Calculated properties

P on Si's site next to Si on Hf's site in HfSiO4 [I41/amd] (in its lowest form at each charge) was studied in DFT-r2SCAN (remark: not checked against measurements), where its relaxation volume ΔV_rel of the 0 charge state equals -1.4 Å³. Sc on Si's site next to interstitial O in 4H-SiC [P63mc] (in its lowest form at each charge) was studied in DFT-r2SCAN (remark: not checked against measurements), where its relaxation volume ΔV_rel of the 0 charge state equals 18.8 Å³, its strain derivative of the formation energy in charge state 0 under tensile biaxial strain in the (001) plane equals -685 meV/%, its rate of change of the formation energy with uniaxial-stress tensile strain along [100], q = 0, lowest value over orientations equals -329 meV/% and its maximum ∂E_form/∂ε over orientations, uniaxial tension along [100] with lateral relaxation, charge state 0 equals -164 meV/%. Within DFT-HSE06, hafnium-site indium adjacent to copper in an interstitial position in baddeleyite-type hafnia (lowest-energy configuration for each charge state) (remark: not checked against measurements) is found to have a relaxation volume in charge state +2 with the Fermi level at the valence band maximum of 9.3 Å³, a defect relaxation volume in charge state +2 at E_F = E_CBM of 9.4 Å³, a dΔE_f/dε for (001) in-plane biaxial strain (positive in tension), q = +2, ε_F = 0 at the VBM of -159 meV/% and a rate of change of formation energy with axial tensile strain, stress applied along [100] only, charge +2, electron chemical potential at the valence band maximum of -66 meV/%. Within DD-r²SCAN, In on Si's site next to S on Si's site in diamond cubic Si [Fd-3m] (in its lowest form at each charge) is found to have a relaxation volume in charge state +1 with the Fermi level at the valence band maximum of 10.5 Å³, a defect relaxation volume in charge state +1 at E_F = E_CBM of 7.8 Å³, a dΔE_f/dε for (001) in-plane biaxial strain (positive in tension), q = +1, ε_F = 0 at the VBM of -82 meV/%, a strain derivative of the defect formation energy for uniaxial stress along [110] (tensile strain positive), charge state +1, E_F at the VBM, minimum over defect orientations of -41 meV/% and a maximum strain derivative of the defect formation energy over orientations, uniaxial tension along [110], charge state +1, Fermi level at the VBM of -36 meV/%. Within DFT-PBEsol, platinum in an interstitial position in theta-aluminum oxide (in the energetically most favorable arrangement on its migration route) (remark: a rival form or path lies close; not checked against measurements) is found to have a relaxation volume in charge state +2 with the Fermi level at the valence band maximum of 23.4 Å³ and a defect relaxation volume in charge state +2 at E_F = E_CBM of 37.8 Å³. Al on Ge's site next to N on O's site in α-quartz GeO2 [P3121] (in its lowest form at each charge) was studied in DD-r²SCAN (remark: depends on the cell's size; not checked against measurements), where its relaxation volume in charge state +1 with the Fermi level at the valence band maximum equals -3.5 Å³ and its defect relaxation volume in charge state +1 at E_F = E_CBM equals 4.1 Å³. Ru on In's site in zinc-blende InP [F-43m] (in its lowest form at each charge) was studied in DD-r²SCAN, where its relaxation volume ΔV_rel of the 0 charge state equals -17.0 Å³, its lower bound over defect orientations of the formation energy change per unit tensile biaxial strain in the (001) plane, defect charge 0 equals 34 meV/%, its largest (most positive or least negative) strain derivative of the formation energy among defect orientations, (001) biaxial tension, q = 0 equals 86 meV/%, its rate of change of the formation energy with uniaxial-stress tensile strain along [110], q = 0, lowest value over orientations equals -14 meV/% and its maximum ∂E_form/∂ε over orientations, uniaxial tension along [110] with lateral relaxation, charge state 0 equals 47 meV/%. Within DD-r²SCAN, C on O's site next to Ge on Zr's site in monoclinic ZrO2 [P21/c] (in its lowest form at each charge) (remark: not checked against measurements) is found to have a relaxation volume in charge state +4 with the Fermi level at the valence band maximum of 3.3 Å³, a defect relaxation volume in charge state +4 at E_F = E_CBM of 4.5 Å³, a dΔE_f/dε for (001) in-plane biaxial strain (positive in tension), q = +4, ε_F = 0 at the VBM of -46 meV/% and a rate of change of formation energy with axial tensile strain, stress applied along [100] only, charge +4, electron chemical potential at the valence band maximum of 51 meV/%. Gallium-site aluminum adjacent to gallium-site magnesium in β-gallium(III) oxide [No. 12] (lowest-energy configuration for each charge state) was studied in DFT-r2SCAN (remark: not checked against measurements), where its relaxation volume in charge state -1 with the Fermi level at the valence band maximum equals -0.2 Å³, its defect relaxation volume in charge state -1 at E_F = E_CBM equals -7.5 Å³, its dΔE_f/dε for (001) in-plane biaxial strain (positive in tension), q = -1, ε_F = 0 at the VBM equals -3 meV/% and its rate of change of formation energy with axial tensile strain, stress applied along [100] only, charge -1, electron chemical potential at the valence band maximum equals -5 meV/%. Silicon-site zirconium adjacent to an oxygen vacancy defect in quartz (silica) [No. 154] (lowest-energy configuration for each charge state) was studied in DFT-HSE06 (remark: not checked against measurements), where its relaxation volume in charge state -1 with the Fermi level at the valence band maximum equals 19.4 Å³ and its defect relaxation volume in charge state -1 at E_F = E_CBM equals 2.6 Å³. Within DFT-HSE06, cadmium-site titanium in zinc-blende cadmium telluride [No. 216] (lowest-energy configuration for each charge state) (remark: not checked against measurements) is found to have a relaxation volume in charge state +1 with the Fermi level at the valence band maximum of -0.3 Å³, a defect relaxation volume in charge state +1 at E_F = E_CBM of 13.5 Å³, a (dE_f/dε_∥)_min over orientations, (001) biaxial strain, tension positive, q = +1, E_F = E_VBM of -3 meV/%, a biaxial strain coefficient of the defect formation energy ((001) plane, tensile positive), highest value over all orientations, charge state +1, Fermi energy at the valence-band edge of 9 meV/%, a strain derivative of the defect formation energy for uniaxial stress along [110] (tensile strain positive), charge state +1, E_F at the VBM, minimum over defect orientations of -2 meV/% and a maximum strain derivative of the defect formation energy over orientations, uniaxial tension along [110], charge state +1, Fermi level at the VBM of 4 meV/%. Within DD-r²SCAN, zirconium-site yttrium adjacent to zirconium-site yttrium in zircon (ZrSiO4) (lowest-energy configuration for each charge state) (remark: not checked against measurements) is found to have a relaxation volume in charge state -1 with the Fermi level at the valence band maximum of 17.4 Å³ and a defect relaxation volume in charge state -1 at E_F = E_CBM of 13.1 Å³. A cadmium substitutional in alpha-germanium (lowest-energy configuration for each charge state) was studied in DD-r²SCAN, where its relaxation volume in charge state -2 with the Fermi level at the valence band maximum equals 12.5 Å³, its defect relaxation volume in charge state -2 at E_F = E_CBM equals -2.9 Å³, its dΔE_f/dε for (001) in-plane biaxial strain (positive in tension), q = -2, ε_F = 0 at the VBM equals -75 meV/% and its rate of change of formation energy with axial tensile strain, stress applied along [110] only, charge -2, electron chemical potential at the valence band maximum equals -37 meV/%. Zinc-site silver adjacent to zinc-site gallium in wurtzite zinc oxide [No. 186] (lowest-energy configuration for each charge state) was studied in DFT-HSE06 (remark: not checked against measurements), where its relaxation volume ΔV_rel of the 0 charge state equals 7.2 Å³, its strain derivative of the formation energy in charge state 0 under tensile biaxial strain in the (001) plane equals -74 meV/%, its rate of change of the formation energy with uniaxial-stress tensile strain along [100], q = 0, lowest value over orientations equals -27 meV/% and its maximum ∂E_form/∂ε over orientations, uniaxial tension along [100] with lateral relaxation, charge state 0 equals -17 meV/%. Within DFT-HSE06, arsenic-site silicon adjacent to an arsenic vacancy defect in zinc-blende gallium arsenide (lowest-energy configuration for each charge state) (remark: the pair may not be bound) is found to have a relaxation volume in charge state -2 with the Fermi level at the valence band maximum of -26.3 Å³, a defect relaxation volume in charge state -2 at E_F = E_CBM of -63.8 Å³, a (dE_f/dε_∥)_min over orientations, (001) biaxial strain, tension positive, q = -2, E_F = E_VBM of 42 meV/%, a biaxial strain coefficient of the defect formation energy ((001) plane, tensile positive), highest value over all orientations, charge state -2, Fermi energy at the valence-band edge of 324 meV/%, a strain derivative of the defect formation energy for uniaxial stress along [110] (tensile strain positive), charge state -2, E_F at the VBM, minimum over defect orientations of 14 meV/% and a maximum strain derivative of the defect formation energy over orientations, uniaxial tension along [110], charge state -2, Fermi level at the VBM of 166 meV/%.